GeSiSe3 (space group C2/m); r²SCAN+D4; ΔH_f: -0.3 eV per atom
NaTa3N5 (space group Cmcm); DFT-r2SCAN; ΔH_f: -1.2 eV per atom
BaPdBi (space group P-6m2); DFT-r2SCAN; ΔH_f: -0.9 eV per atom
Li2GeO3 (space group Cmc21); DFT-HSE06; ΔH_f: -2.0 eV per atom
V3Pd (space group Fm-3m); DFT-r2SCAN; ΔH_f: 0.0 eV per atom
Tl3GdI6 (space group P21/c); DFT-r2SCAN; ΔH_f: -1.1 eV per atom
In11VMo12O48 (space group Cmmm); r²SCAN+U; ΔH_f: -2.0 eV per atom
Sc2Pd3Sn (space group P-3m1); DFT-r2SCAN; ΔH_f: -0.9 eV per atom
NiRh3Al4 (space group P4/mmm); DFT-r2SCAN; ΔH_f: -1.0 eV per atom
Ti(CO3)2 (space group P21/c); r²SCAN+rVV10; ΔH_f: -2.0 eV per atom
InVO2 (space group C2/m); r²SCAN+U; ΔH_f: -1.9 eV per atom
MoZn3 (space group Pm-3m); DFT-r2SCAN; ΔH_f: -0.1 eV per atom
BaCd2P2 (space group P-3m1); DFT-r2SCAN; ΔH_f: -0.8 eV per atom
CePd2Si2 (space group I4/mmm); DFT-r2SCAN; ΔH_f: -0.9 eV per atom
YCu2Te3 (space group C2/m); DFT-PBEsol; ΔH_f: -0.6 eV per atom
AgZn2GaSe4 (space group I-42m); HSE06+D3; ΔH_f: -0.7 eV per atom
Y2GaP (space group Cmcm); DFT-HSE06; ΔH_f: -1.3 eV per atom
Ba7BeSn12O32 (space group Cm); r²SCANh; ΔH_f: -2.2 eV per atom
Hg5Br2 (space group C2/m); r²SCAN+rVV10; ΔH_f: -0.2 eV per atom
hexagonal Ni2In (space group P63/mmc); DFT-r2SCAN; ΔH_f: 0.0 eV per atom
Cd2Sn2SbP3 (space group C2); r²SCAN+rVV10; ΔH_f: -0.1 eV per atom
Zn2SiS4 (space group I-42m); DFT-HSE06; ΔH_f: -0.9 eV per atom
YZrBi (space group I4/mmm); DFT-PBEsol; ΔH_f: -0.7 eV per atom
Ru3Ga (space group P4/mmm); DFT-r2SCAN; ΔH_f: 0.0 eV per atom